{"formula": "SrMgNiGa", "sg": "R3m", "xc": "r2SCAN", "electronic DOS in a window of about ±0.2 eV centered on the Fermi energy [states/eV per atom]": 0.510, "mean Fermi speed [10⁵ m/s]": 5.386}
{"formula": "Zn4Ni2Y (001) surface", "sg": "No. 136", "case": "8.0 Å film", "xc": "optPBE-vdW", "electronic DOS in a window of about ±0.2 eV centered on the Fermi energy [states/eV per atom]": 0.547}
{"formula": "ZnScY2", "sg": "No. 99", "xc": "r²SCAN-L", "electronic DOS in a window of about ±0.2 eV centered on the Fermi energy [states/eV per atom]": 1.217, "mean Fermi speed [10⁵ m/s]": 2.005}
{"formula": "quaternary Heusler SnCoRhMn (110) surface", "case": "8.6 Å film", "xc": "HSE06", "electronic DOS in a window of about ±0.2 eV centered on the Fermi energy [states/eV per atom]": 0.337, "spin polarization ratio near the Fermi energy [%]": -0.88, "max. atomic spin moment ms [Bohr magnetons]": 4.305}
{"formula": "VWSn", "sg": "I4/mmm", "case": "(101) surface, 12.5 Å film", "xc": "r²SCAN+SOC", "electronic DOS in a window of about ±0.2 eV centered on the Fermi energy [states/eV per atom]": 0.847}
{"formula": "Hg2CdTe3 (110) surface", "sg": "No. 22", "case": "4.5 Å film", "xc": "r2SCAN", "remark": "doubtful", "electronic DOS in a window of about ±0.2 eV centered on the Fermi energy [states/eV per atom]": 0.340}
{"formula": "Fe2LaSi (11-20) surface", "sg": "No. 166", "case": "6.1 Å film", "xc": "HSE06", "electronic DOS in a window of about ±0.2 eV centered on the Fermi energy [states/eV per atom]": 0.429, "spin polarization ratio near the Fermi energy [%]": -24.30, "max. atomic spin moment ms [Bohr magnetons]": 3.002}
{"formula": "AuCo2Sc4", "sg": "No. 166", "xc": "HSE06", "electronic DOS in a window of about ±0.2 eV centered on the Fermi energy [states/eV per atom]": 0.385}
{"formula": "Co2VMg", "sg": "No. 123", "xc": "r²SCAN+rVV10", "electronic DOS in a window of about ±0.2 eV centered on the Fermi energy [states/eV per atom]": 0.481, "mean Fermi speed [10⁵ m/s]": 3.439, "spin polarization ratio near the Fermi energy [%]": 38.23, "max. atomic spin moment ms [Bohr magnetons]": 1.094}
{"formula": "Co2IrCr (001) surface", "sg": "No. 63", "case": "8.0 Å film", "xc": "PBEsol", "remark": "doubtful", "electronic DOS in a window of about ±0.2 eV centered on the Fermi energy [states/eV per atom]": 1.100, "spin polarization ratio near the Fermi energy [%]": -39.11, "max. atomic spin moment ms [Bohr magnetons]": 1.853}
{"formula": "YMg5 (101) surface", "sg": "No. 123", "case": "6.7 Å film", "xc": "HISS", "remark": "doubtful", "electronic DOS in a window of about ±0.2 eV centered on the Fermi energy [states/eV per atom]": 0.742}
{"formula": "Rh2Zr", "case": "(100)-oriented slab, about 11 Å thick, with Ru for the outermost Rh", "xc": "r2SCAN", "electronic DOS in a window of about ±0.2 eV centered on the Fermi energy [states/eV per atom]": 0.806}
{"formula": "MnP-type FeAs (001) surface", "case": "5.9 Å film", "xc": "r2SCAN", "remark": "not the ground state", "electronic DOS in a window of about ±0.2 eV centered on the Fermi energy [states/eV per atom]": 0.638, "spin polarization ratio near the Fermi energy [%]": -42.03, "max. atomic spin moment ms [Bohr magnetons]": 2.667}
{"formula": "ZnZr4Hf (110) surface", "sg": "No. 123", "case": "8.9 Å film", "xc": "r²SCAN+SOC", "electronic DOS in a window of about ±0.2 eV centered on the Fermi energy [states/eV per atom]": 1.520}
{"formula": "AgNiCaGe (100) surface", "sg": "No. 129", "case": "7.9 Å film", "xc": "LDA", "electronic DOS in a window of about ±0.2 eV centered on the Fermi energy [states/eV per atom]": 0.426}
{"formula": "Zn4YSr3 (110) surface", "sg": "No. 123", "case": "13.2 Å film", "xc": "PBEsol", "electronic DOS in a window of about ±0.2 eV centered on the Fermi energy [states/eV per atom]": 0.843}
{"formula": "MoPd8", "sg": "I4/mmm", "xc": "PBEsol", "electronic DOS in a window of about ±0.2 eV centered on the Fermi energy [states/eV per atom]": 0.884}
{"formula": "Pt2ScSi2 (100) surface", "sg": "No. 129", "case": "5.8 Å film", "xc": "r²SCAN+SOC", "remark": "doubtful", "electronic DOS in a window of about ±0.2 eV centered on the Fermi energy [states/eV per atom]": 0.566}
{"formula": "Ga2Zn2Pt2Mg (11-20) surface", "sg": "No. 166", "case": "10.8 Å film", "xc": "PBEsol", "electronic DOS in a window of about ±0.2 eV centered on the Fermi energy [states/eV per atom]": 0.392}
{"formula": "AgPt5Mg6 (001) surface", "sg": "No. 10", "case": "13.7 Å film", "xc": "HISS", "electronic DOS in a window of about ±0.2 eV centered on the Fermi energy [states/eV per atom]": 0.226}
{"formula": "Sc5NO5", "sg": "C2/m", "case": "(100) surface, 14.0 Å film", "xc": "HISS", "electronic DOS in a window of about ±0.2 eV centered on the Fermi energy [states/eV per atom]": 0.155}
{"formula": "In3PdRu2Sc3 (10-10) surface", "sg": "No. 189", "case": "13.2 Å film", "xc": "optB88-vdW", "electronic DOS in a window of about ±0.2 eV centered on the Fermi energy [states/eV per atom]": 0.797}
{"formula": "In5Ti2Zr (100) surface", "sg": "No. 139", "case": "10.6 Å film", "xc": "LDA", "electronic DOS in a window of about ±0.2 eV centered on the Fermi energy [states/eV per atom]": 0.861}
{"formula": "Sn2MnY6 (10-10) surface", "sg": "No. 189", "case": "20.9 Å film", "xc": "HISS", "electronic DOS in a window of about ±0.2 eV centered on the Fermi energy [states/eV per atom]": 0.416, "spin polarization ratio near the Fermi energy [%]": -73.21, "max. atomic spin moment ms [Bohr magnetons]": 4.541}